First-principles data

With HSE06, we obtain for orthorhombic Mg₂Zn₅Te₇ (space group Imm2) a calculated largest eigenvalue gap in the neighborhood of the Fermi level of 2.431 eV and a calculated highest occupied to lowest unoccupied eigenvalue gap of 2.431 eV.

With CAM-B3LYP, we obtain for Pd substituting for Sn in Ca2SnO4 (space group Pbam) (1 in 4) a calculated largest eigenvalue gap in the neighborhood of the Fermi level of 6.436 eV and a calculated highest occupied to lowest unoccupied eigenvalue gap of 6.436 eV. In the lab, undoped Ca2SnO4 (Pbam) shows a band gap of 5.05 eV.

Calculations on a neutral vacancy on the O sublattice (V_O) in cubic cadmium monoxide (space group Pm-3n) (supercell size: 24 atoms) with PBEsol0 yield a calculated largest eigenvalue gap in the neighborhood of the Fermi level of 2.613 eV and a calculated highest occupied to lowest unoccupied eigenvalue gap of 2.613 eV. As measured, undoped CdO (Fm-3m) has an optical gap of 2.2 eV.

Calculations on Mg2Cd3S5 (space group R3m) with DD-RSH-CAM yield a calculated largest eigenvalue gap in the neighborhood of the Fermi level of 3.381 eV and a calculated highest occupied to lowest unoccupied eigenvalue gap of 3.381 eV.

With HSE06, we obtain for a neutral vacancy on the S sublattice (V_S) (site 1 of 2) in tetragonal ordered ZnS₀.₇₅Te₀.₂₅ (space group P-4m2) (supercell size: 32 atoms) a calculated largest eigenvalue gap in the neighborhood of the Fermi level of 1.762 eV and a calculated highest occupied to lowest unoccupied eigenvalue gap of 1.762 eV.

Calculations on monoclinic Ba₂V₃O₉ (space group P2₁) with r²SCAN0 (remark: doubtful) yield a calculated largest eigenvalue gap in the neighborhood of the Fermi level of 4.152 eV.

Calculations on Bi substituting for Te (Bi_Te) in rhombohedral K₃TaSeTe₃ (space group R3m) (1 out of 12) with HSE06 yield a calculated largest eigenvalue gap in the neighborhood of the Fermi level of 0.859 eV, a calculated highest occupied to lowest unoccupied eigenvalue gap of 0.694 eV, a net μ_spin per cell of 1 μ_B and a highest spin moment of any atom of 0.307 μ_B.

With HISS, we obtain for a neutral In-on-Br antisite (4-fold site) in SrInClBr2 (space group P21/m) (30-atom cell) (remark: doubtful: the cell, or its vacuum, may be too small for this result) a calculated largest eigenvalue gap in the neighborhood of the Fermi level of 1.051 eV and a calculated highest occupied to lowest unoccupied eigenvalue gap of 0.649 eV.